Simulation summary

compound, symmetry, theory, result, measured
cubic Al2K12O5, "F-43m, no. 216", r2SCAN, theoretical density 1.03 g/cc; decomposition energy ΔEd (compound minus competing phases) 82 meV atom⁻¹; atomization energy per atom 2.97 eV atom⁻¹; N(EF) 0.24 per eV per atom, -
tetragonal Na4C3N4, "I-42d, no. 122", r2SCAN, theoretical density 1.85 g/cc; decomposition energy ΔEd (compound minus competing phases) 171 meV atom⁻¹; atomization energy per atom 4.56 eV atom⁻¹, -
tetragonal W4UC4, "I4/m, no. 87", r2SCAN, theoretical density 15.33 g/cc; decomposition energy ΔEd (compound minus competing phases) 83 meV atom⁻¹; atomization energy per atom 7.70 eV atom⁻¹; N(EF) 0.49 per eV per atom, -
shandite-type Tl2Pd3S2, -, r2SCAN, theoretical density 9.30 g/cc; decomposition energy ΔEd (compound minus competing phases) -20 meV atom⁻¹; atomization energy per atom 3.62 eV atom⁻¹; N(EF) 0.49 per eV per atom, -
Sc3Mg2AlB12, P6/mmm, r2SCAN, theoretical density 3.28 g/cc; atomization energy per atom 5.71 eV atom⁻¹; N(EF) 0.165 per eV per atom, -
BaLa2MnTeS4, I4/mcm, r2SCAN, theoretical density 5.02 g/cc; decomposition energy ΔEd (compound minus competing phases) 78 meV atom⁻¹; atomization energy per atom 5.07 eV atom⁻¹, -
triclinic W2Mn2Ca3O12, "P1, no. 1", r2SCAN+U, theoretical density 5.81 g/cc; decomposition energy ΔEd (compound minus competing phases) 81 meV atom⁻¹, -
NiNbSbO6, P42nm, r2SCAN+U, theoretical density 6.02 g/cc; decomposition energy ΔEd (compound minus competing phases) 28 meV atom⁻¹, -
monoclinic Re2TlKO8, "P2_1, no. 4", r2SCAN, theoretical density 5.56 g/cc; decomposition energy ΔEd (compound minus competing phases) 24 meV atom⁻¹; atomization energy per atom 5.23 eV atom⁻¹, -
rhombohedral VSnO2, "R-3m, no. 166", r2SCAN, theoretical density 6.19 g/cc; decomposition energy ΔEd (compound minus competing phases) 133 meV atom⁻¹; atomization energy per atom 5.29 eV atom⁻¹; N(EF) 0.19 per eV per atom, -
Ba2ZnGa7, P-4m2, r2SCAN, theoretical density 6.21 g/cc; decomposition energy ΔEd (compound minus competing phases) 1 meV atom⁻¹; atomization energy per atom 3.03 eV atom⁻¹; N(EF) 0.31 per eV per atom, -
cubic Sn3As4, "P-43m, no. 215", r2SCAN+rVV10, theoretical density 5.65 g/cc; decomposition energy ΔEd (compound minus competing phases) 14 meV atom⁻¹; atomization energy per atom 3.30 eV atom⁻¹, -
monoclinic In2Te3Se2, "Cm, no. 8", r2SCAN+rVV10, theoretical density 5.78 g/cc; decomposition energy ΔEd (compound minus competing phases) 35 meV atom⁻¹; atomization energy per atom 2.99 eV atom⁻¹, -
tetragonal SnZnGe4As2, "P-4m2, no. 115", r2SCAN+rVV10, theoretical density 5.43 g/cc; decomposition energy ΔEd (compound minus competing phases) 66 meV atom⁻¹; atomization energy per atom 3.50 eV atom⁻¹; N(EF) 0.04 per eV per atom, -
rhombohedral Al2Zn2Y3Si4As, "R3m, no. 160", r2SCAN, theoretical density 4.29 g/cc; decomposition energy ΔEd (compound minus competing phases) 24 meV atom⁻¹; atomization energy per atom 4.32 eV atom⁻¹; N(EF) 0.16 per eV per atom, -
tetragonal Zn2La4O, "I4/mmm, no. 139", r2SCAN, theoretical density 6.18 g/cc; decomposition energy ΔEd (compound minus competing phases) 40 meV atom⁻¹; atomization energy per atom 4.11 eV atom⁻¹; N(EF) 0.41 per eV per atom, -
trigonal Nb2HfCN2, "P-3m1, no. 164", r2SCAN, theoretical density 9.93 g/cc; decomposition energy ΔEd (compound minus competing phases) 62 meV atom⁻¹; atomization energy per atom 7.32 eV atom⁻¹; N(EF) 0.36 per eV per atom, -
Rh2O3(III), -, r2SCAN, theoretical density 8.13 g/cc; decomposition energy ΔEd (compound minus competing phases) -33 meV atom⁻¹; atomization energy per atom 4.76 eV atom⁻¹, "density = 8.19 g/cm³ (III, orthorhombic, X-ray density, metastable at room temperature, X-ray diffraction)"
monoclinic Y5N3F4, "C2/m, no. 12", r2SCAN+D4, theoretical density 5.48 g/cc; decomposition energy ΔEd (compound minus competing phases) 95 meV atom⁻¹; N(EF) 0.09 per eV per atom, -
BaSr2As, R-3m, r2SCAN+rVV10, theoretical density 3.23 g/cc; decomposition energy ΔEd (compound minus competing phases) 106 meV atom⁻¹; atomization energy per atom 3.06 eV atom⁻¹; N(EF) 0.19 per eV per atom, -
rhombohedral VNaO3, "R3c, no. 161", r2SCAN+rVV10, theoretical density 3.84 g/cc; decomposition energy ΔEd (compound minus competing phases) 38 meV atom⁻¹; atomization energy per atom 5.40 eV atom⁻¹, "VNaO3 (β, metamunirite, Pnma): density = 2.877 g/cm³ (synthetic, specific gravity)"
MAX-phase AlTi2N, -, r2SCAN, theoretical density 4.35 g/cc; decomposition energy ΔEd (compound minus competing phases) -41 meV atom⁻¹; atomization energy per atom 5.73 eV atom⁻¹; N(EF) 0.46 per eV per atom, "density = 4.3 g/cm³ (H phase, from X-ray lattice parameters)"
HfTiO4, P-1, r2SCAN, theoretical density 7.40 g/cc; decomposition energy ΔEd (compound minus competing phases) 16 meV atom⁻¹; atomization energy per atom 7.28 eV atom⁻¹, HfTiO4 (Pbcn): density = 7.21 g/cm³
rhombohedral ordered Ga1.5Al0.5O3, "R3, no. 146", r2SCAN, theoretical density 5.90 g/cc; decomposition energy ΔEd (compound minus competing phases) 19 meV atom⁻¹; atomization energy per atom 5.29 eV atom⁻¹, -